Q: What does r²SCAN+rVV10 give for trigonal Zn3Ga2Se6 (P3m1, No. 156)?
A: The bulk modulus B is 58 GPa.

Task: estimate the r2SCAN result for rhombohedral Zr8C4N3 (R-3m, No. 166).
Answer: volume 13.5 Å³/atom

Task: estimate the RPBE result for the B2 ScAg (100) surface (Pm-3m, No. 221) (slab: large).
Answer: sulfur adsorption energy calculated with the RPBE functional -3.71 eV

Task: estimate the r2SCAN result for monoclinic Ba3Pt2Zn2As4 (C2/m, No. 12).
Answer: net magnetization 0.00 μB/atom

Task: estimate the r²SCAN+rVV10 result for the (110) surface of MgCdZn2Te4 (I-42m).
Answer: γ_surf 0.42 J m⁻²

Task: estimate the band alignment in G0W0 (on r²SCAN's bands) result for the (110) surface of Al2GeSe (I-42d).
Answer: quasiparticle ionisation energy (IE) from G_0W_0 6.00 eV, EA (G0W0) 3.90 eV, E_CBM − E(H⁺/H₂) at pH 7 (G0W0, vacuum energy scale) 0.13 eV, G0W0 driving force for oxygen evolution at pH 7 0.74 eV and limiting overpotential available for splitting neutral water at the most stable facet from one-shot GW 0.13 eV

Task: estimate the r2SCAN result for the orthorhombic Zr2Ni3Ga5 (132) surface (Cmc2_1, No. 36) (no spin).
Answer: γ_surf 1.59 J m⁻²

Task: estimate the r²SCAN+rVV10 result for cubic Mg3ZnSe4 (P-43m, No. 215).
Answer: volume 25.1 Å³/atom